Computed values

- Bi2FeRuO6 (space group R3, No. 146): PET-OMat-S (machine-learned potential) (remark: doubtful: the cell and its end members may not have kept one structure) mixing enthalpy with respect to R3c BiRuO3 and R3c BiFeO3 -9.144 meV/atom